Simulation summary

Mn12Si3Ge (Pm-3m)
functional: DFT-HSE06
remark: doubtful: the run may have ended in a false, metastable or unconverged electronic or spin state
density of states within about 0.4 eV of the Fermi level: 0.394 states/eV per atom
spin polarisation near the Fermi level: -68.93 %
largest spin moment on one atom: 1.391 μB

Al4TiGeO10 (Amm2)
functional: MACE-MPA-0+D3(BJ) (machine-learned potential)
bulk modulus: 196 GPa

Y5PtAu4 (P4/mmm), (101) facet, 13.9 Å film
functional: DFT-r2SCAN
work function: 3.42 eV

Ta3W2Mo (Cmmm), neutral tungsten vacancy (VW) (site 3 of 3), 36-atom cell, from the pure elements
functional: N12
remark: doubtful: it includes the strain energy of another functional's geometry
defect formation energy: 3.51 eV

MgLu2B6 (P6/mmm)
functional: HSE03
volume: 10.7 Å³/atom

Mg4LaIr2 (P42/mnm)
functional: PET-OMat-S (machine-learned potential)
shear modulus (Hill average): 28.81 GPa
Young's modulus (Hill average): 76.48 GPa
elastic constant C11: 101.4 GPa
elastic constant C12: 45.09 GPa
elastic constant C13: 68.90 GPa
elastic constant C33: 106.2 GPa

SrPdO3 (Cmcm)
functional: DFT-r2SCAN
density: 6.525 g/cm³
mean distance to the nearest neighbour: 2.119 Å
lattice constant a: 3.172 Å
lattice constant b: 10.22 Å
lattice constant c: 7.600 Å
mean distance from Sr to its 8 nearest neighbours: 2.548 Å

ZrTi5Ga2C2 (Amm2)
functional: DFT-r2SCAN
density: 5.595 g/cm³
mean distance to the nearest neighbour: 2.258 Å
lattice constant a: 8.635 Å
lattice constant b: 3.171 Å
lattice constant c: 10.71 Å
mean distance from Ti to its 2 nearest neighbours: 2.122 Å